DFT results

a-SiO2 (4.1 OH/nm²), reaction [C2H3O2]* + Mo(C6H6)2 → [C2H3O2]Mo(C6H6)* + C6H6 at a full inhibitor layer of acetic acid (bound by AcOH + OH* → C2H3O2* + H2O; 3.4 per nm²), less one molecule per cell,, 1.45 nm² cell, gas at 10 Pa
functional: transition-state theory on HSE06-D3(BJ)//r2SCAN+rVV10
remark: not checked against measurements; a structure isn't fully relaxed; from a constrained structure, not a true saddle; one patch of a glass that a learned potential made; the slab has a lower form; with estimated vibrations
log10 of the fraction of impinging molecules that react at 250 °C: -18.3

amorphous InGaZnO4 of low density (5.53 g/cm³), O atom (bonded to 3 Ga and 1 Zn; 2.51 Å from the defect) at an O vacancy holding one H (charge -1; as H on metal; the missing O was bonded to 1 In, 1 Ga and 2 Zn; nearest metals Zn at 1.9 Å, Ga at 1.9 Å, In at 2.3 Å, Zn at 2.4 Å and Ga at 3.5 Å)
functional: HSE06 on r2SCAN geometries
remark: such values missed their lab check; a learned potential made the glass; it may ionize in a larger cell; metals trap two of the electrons, and in HSE06 such forms are almost never as stable as charge +1
¹⁷O NMR quadrupolar coupling parameter C_Q: 4.93 MHz